- AlAgLa4 (No. 123), (110) surface plane, film thickness 8.2 Å: MACE-MPA-0 (machine-learned potential) surface energy σ 0.68 J/m²
- Ni5HfSc4 (No. 123), (101) surface plane, film thickness 9.2 Å: HSE06 (remark: doubtful: it includes the strain energy of another functional's geometry) surface energy σ 1.84 J/m²
- TiTl2Cl2Br4 (No. 12), (001) surface plane, film thickness 11.7 Å: r2SCAN surface energy σ 0.07 J/m²
- MnBaP2S8 (No. 147), (11-20) surface plane, film thickness 8.7 Å: HSEsol (remark: doubtful: it includes the strain energy of another functional's geometry) surface energy σ 0.43 J/m²
- Al3Pd2PtZr3 (No. 189), (10-10) surface plane, film thickness 11.9 Å: r2SCAN surface energy σ 1.98 J/m²
- InLa2Ge (No. 38), (010) surface plane, film thickness 4.6 Å: HSEsol (remark: doubtful: it includes the strain energy of another functional's geometry) surface energy σ 1.11 J/m²
- Nb6Mo5Cu (Immm), (001) surface, 6.7 Å film: BEEF-vdW (remark: doubtful: it includes the strain energy of another functional's geometry) surface energy σ 2.79 J/m²
- TaO2 (P21/c), (001) surface, 7.6 Å film: HSE06 (remark: doubtful: it includes the strain energy of another functional's geometry) surface energy σ 1.34 J/m²
- ordered Ga0.5Al0.5Bi (No. 160), (11-20) surface plane, film thickness 11.2 Å: N12 (remark: doubtful: it includes the strain energy of another functional's geometry) surface energy σ 0.35 J/m²
- Ni7Cu3 (C2/m), (110) surface, 10.1 Å film: HSEsol (remark: doubtful: it includes the strain energy of another functional's geometry) surface energy σ 1.53 J/m²
- Hf5Pd3 (P4/mmm), (110) surface, 11.4 Å film: HSE06 (remark: doubtful: it includes the strain energy of another functional's geometry) surface energy σ 1.79 J/m²
- Zn3CdS2Te2 (No. 156), (11-20) surface plane, film thickness 6.2 Å: r2SCAN+SOC (remark: doubtful: it includes the strain energy of another functional's geometry) surface energy σ 0.33 J/m²
- Pd6Sb2P (No. 189), (10-10) surface plane, film thickness 6.0 Å: PET-MAD-S 1.6 (machine-learned potential) surface energy σ 0.97 J/m²
- LuFeNO (P4/mmm), (110) surface, 4.6 Å film: PBEsol surface energy σ 0.80 J/m²
- PdTa4 (No. 69), (010) surface plane, film thickness 6.7 Å: PBEsol surface energy σ 2.52 J/m²
- Cu2BaTe2 (No. 62), (010) surface plane, film thickness 8.8 Å: HSE06 surface energy σ 0.41 J/m²
- half-Heusler PtYbSb, (110) surface plane, film thickness 4.6 Å: PBEsol surface energy σ 0.99 J/m²
- Sc4FeBi (C2/c), (010) surface, 12.4 Å film: HSE06 (remark: doubtful: it includes the strain energy of another functional's geometry) surface energy σ 0.60 J/m²
- CuHfSi2 (No. 129), (100) surface plane, film thickness 7.3 Å: r2SCAN+SOC surface energy σ 2.07 J/m²
- KClF2 (R-3m), (11-20) surface, 10.8 Å film: LDA (remark: doubtful: it includes the strain energy of another functional's geometry) surface energy σ 0.19 J/m²
- AlMo2Ti (No. 216), (110) surface plane, film thickness 11.0 Å: HSE06 (remark: doubtful: it includes the strain energy of another functional's geometry) surface energy σ 2.29 J/m²
- CsThS2F (P21/m), (010) surface, 10.4 Å film: r2SCAN surface energy σ 0.70 J/m²
- Ni5Ru (No. 59), (010) surface plane, film thickness 15.0 Å: r2SCAN+rVV10 (remark: doubtful: it includes the strain energy of another functional's geometry) surface energy σ 2.75 J/m²
- Ag4Au (No. 139), (101) surface plane, film thickness 8.5 Å: MACE-MPA-0 (machine-learned potential) surface energy σ 0.83 J/m²
- Cu2TeSe3 (Cc), (010) surface, 11.4 Å film: HSE12 (remark: doubtful: it includes the strain energy of another functional's geometry) surface energy σ 0.17 J/m²
- TaTiScO6 (No. 102), (100) surface plane, film thickness 4.7 Å: PBEsol surface energy σ 0.97 J/m²
- D4 AgSbTe2, (110) surface plane, film thickness 12.0 Å: LDA (remark: doubtful: it includes the strain energy of another functional's geometry) surface energy σ 0.50 J/m²
- NiSi (No. 59), (001) surface plane, film thickness 9.4 Å: r2SCAN+rVV10 (remark: doubtful: it includes the strain energy of another functional's geometry) surface energy σ 2.29 J/m²
- TiNbVIr (F-43m), (110) surface, 8.7 Å film: SOGGA (remark: doubtful: it includes the strain energy of another functional's geometry) surface energy σ 2.85 J/m²
- KNaCu2Te2 (P-3m1), (11-20) surface, 11.0 Å film: MACE-MPA-0 (machine-learned potential) surface energy σ 0.36 J/m²
- RuV2Ta (No. 216), (110) surface plane, film thickness 8.6 Å: r2SCAN surface energy σ 2.89 J/m²
- Zn6AuPt2 (No. 12), (001) surface plane, film thickness 15.7 Å: r2SCAN+SOC (remark: doubtful: it includes the strain energy of another functional's geometry) surface energy σ 1.13 J/m²